{"compound": "AuNa₃O₂", "space_group": "P4₂/mnm", "method": "r2SCAN + SOC", "remark": "The holes are so heavy that they may hop rather than move in bands, which the calculation assumes", "equilibrium electron-hole pair density of the undoped crystal at 900 K [cm^-3]": 3.1e+15}
{"compound": "SrF₃", "space_group": "Cmcm", "method": "DFT (r2SCAN)", "hole effective mass along the b axis [m_0]": 6.2, "hole eff. mass (c direction) [m_0]": 7.7, "m_h* along a [m_0]": 20}
{"compound": "CrV2O6", "space_group": "P-1", "method": "r2SCAN+U", "density-of-states mass of conduction electrons [m_0]": 4.4, "effective density of states in the conduction band at 300 K [cm^-3]": 2.3e+20, "opposite-spin CB edge relative to the overall CB minimum [eV]": 0.23, "m_h* [m_0]": 6.0, "hole density-of-states effective mass [m_0]": 7.1}
{"compound": "Cu₂YCeO₂Se₂", "space_group": "P4mm", "method": "DFT (r2SCAN)", "cerium 5d occupation number per atom": 1.3, "mean energy of the filled cerium 5d states measured from the valence band edge [eV]": -5.30, "cerium 4f occupation number per atom": 1.2, "mean energy of the filled cerium 4f states measured from the valence band edge [eV]": -0.59, "yttrium 4d occupation number per atom": 1.3, "mean energy of the filled yttrium 4d states measured from the valence band edge [eV]": -5.34}
{"compound": "PbBi2Te4 on BiTeBr", "method": "r2SCAN+rVV10", "remark": "unreliable, as it has next to no gap", "interfacial dipole [eV]": -0.053}
{"compound": "In₂Zn₂S₅", "space_group": "R3m", "method": "r2SCAN + SOC", "remark": "The undoped crystal's own electrons and holes change the coefficient by 10 μV/K or more up to 10¹⁹ per cm³ at 600 K and up to 10¹⁹ at 900 K, and the second set's often at heavier doping and lower temperature too. Those values, of which some even have their sign reversed, hang on the gap, and on giving electrons and holes the same relaxation time. r2SCAN usually makes a gap too narrow. HSE06 gives these bands a gap of 0.85 eV", "intrinsic electrical conductivity in the c direction divided by the relaxation time at 900 K [×10¹⁸ per Ω m s]": 0.48}
{"compound": "WCrB2", "space_group": "Amm2", "method": "DFT (r2SCAN)", "remark": "With all its spins parallel, the crystal lies 65 meV per spin above this order in r2SCAN, which is far more than in the model. So its spins don't follow the model, and none of these values can be relied on", "Weiss constant θ [K]": 285}
{"compound": "petzite (AuAg₃Te₂)", "method": "DFT (r2SCAN)", "V_zz at the Au nucleus [×10²¹ V/m²]": -38.0, "electric field gradient asymmetry η at the gold nucleus": 0.00, "magnitude of the Au quadrupole coupling constant [MHz]": 502, "highest NQR transition frequency for Au [MHz]": 251}
{"compound": "LaCa₃P₂N", "space_group": "Immm", "method": "HSE06 + SOC", "equilibrium electron-hole pair density of the undoped crystal at 900 K [cm^-3]": 9.5e+15}
{"compound": "Cl as an interstitial at the interface of TiSi(001) on Si(111)", "system": "1.95×10¹⁴ per cm²", "method": "hybrid DFT (HSE06)", "remark": "another sort of site lies lower; the contact is strongly strained; an idealized interface; the same calculation in r2SCAN failed its lab check", "energy of an interstitial in bulk Si relative to the main interface site [eV]": 0.95, "energy of an interstitial at the interface relative to the main interface site [eV]": 0.00, "energy change on moving the impurity from the main interface site to the Si site in the first atomic layer of TiSi [eV]": -1.04, "E_rel of an interstitial in the TiSi interior vs. the main interface site [eV]": 2.00}
{"compound": "BaAl4O7", "space_group": "Pnma", "system": "interstitial Ba", "method": "r2SCAN with HSE06 band edges", "remark": "further charges may be stable", "(2+/+) thermodynamic transition level below the conduction band edge [eV]": 0.76}
{"compound": "SnAs₄Te₇", "space_group": "P-3m1", "system": "hole carriers", "method": "HSE06 + SOC", "(S²σ/τ)_max at T = 300 K [×10¹⁰ W/(m K² s)]": 19, "(S²σ/τ)_max at T = 600 K [×10¹⁰ W/(m K² s)]": 25}